DFT results

Crystal & System & Theory & Remark & Result \\
\hline
isolated neutral V–Zr atom pair & lowest electronic state found, head-on collision, by centre-of-mass energy & scalar-relativistic MP2 & not checked against measurements; far from CCSD(T), as second order isn't enough & distance of closest approach at 10 eV 1.365 Å; distance of closest approach at 30 eV 1.224 Å \\
Pca2_1 HfO$_2$:(Al,Si) with 6.25% Al and 3.12% Si on the cation sublattice and 1.56% charge-compensating V_O on the O sublattice & stress-free, one quasi-random Hf29Al2SiO63 cell, single domain, axis 1 the long one and 3 along the polarization as counted from fluorite & HSE06 hybrid DFT & not checked against measurements; the polar phase is strongly distorted & effective piezoelectric coefficient d33,f of a clamped film along c -4.25 pm/V \\
defective α-AlF$_3$(01-12) surface with one AlF$_3$ added as an ad-unit & reaction Al(NH3)* + NH3(g) → Al(NH3)2* at the added Al atom (originally bonded to 5 F), 1.92 nm² cell & HSE06-D3(BJ)//r2SCAN+rVV10 & not checked against measurements; a state may be metastable & reaction energy for uptake of the ligand -1.75 eV \\
amorphous InGaZnO$_4$ with a low mass density of 5.53 g cm⁻³ & O atom (neighbours Ga at 1.84 Å (which has 4 O), Zn at 1.85 Å (4 O), Zn at 1.96 Å (4 O); H at 2.24 Å; 2.24 Å from the defect) at interstitial H (charge 0; as H on metal; nearest metals Zn at 1.7 Å, Zn at 1.7 Å, Ga at 3.0 Å, Zn at 3.3 Å and In at 3.4 Å) & LAK on r2SCAN geometries & a learned potential made the glass; the structure isn't a minimum in HSE06; this form is never the stable one in HSE06 & A$_{iso}$(¹⁷O) -67.0 MHz; oxygen-17 principal hyperfine parameter A of smallest magnitude -44.0 MHz; ¹⁷O hyperfine principal value (intermediate in magnitude) -45.0 MHz; ¹⁷O hyperfine coupling A$_{zz}$ (largest-magnitude principal value) -113 MHz \\
EtNH2 adsorbed on bare NiSi(010), in the setting Pnma, whose b is the shortest axis & coverage 0.89 per nm², intact & r2SCAN+rVV10 & the thin slab distorts; the surface is metastable, as it has a lower form & Bader charge on the adsorbate (net, positive for electron loss) -0.05 e; Δφ upon adsorption -1.04 eV \\
rutile TiO2 with 1 Ge for Ti in 8 formula units & (110) film clamped to the lattice of IrO2, space group Cm, the ideal rutile cell's axes a ≤ b & PBEsol on r2SCAN+rVV10 geometries & not checked against measurements; for one orientation of the dopants & average a-axis dynamical effective charge of oxygen -3.03 e; average Born effective charge of O along the b axis -3.03 e; Born effective charge along c averaged over all O ions -3.18 e \\
the reaction ScI3* → ScI2* + I* on Al/Sc-terminated Al3Sc(111) & - & rev-vdW-DF2 & - & Sc-I bond length in the transition state (breaking bond) 4.48 Å; imaginary frequency of the transition state (magnitude, rigid slab) 33 1/cm; net charge on the adsorbate at the saddle point (Bader partitioning) -0.47 e; ΔE$_{ZPE}$‡ for the forward reaction -0.01 eV \\
isolated Pb atom on defective free-standing ML 1H-WS$_2$ (one V_S, upper S sublayer) & - & rev-vdW-DF2 on r2SCAN+rVV10 geometries & the same calculation in r2SCAN+rVV10 missed its lab check & maximum binding energy over all sites, relative to the free atom (positive = bound) 2.88 eV; energy at the top of the pass-through barrier, relative to the atom far from the sheet 5.63 eV; lowest-energy-site energy with respect to an adatom on the pristine monolayer -1.88 eV; energy change from an adatom on the pristine sheet to the transition state for crossing the sheet 6.63 eV \\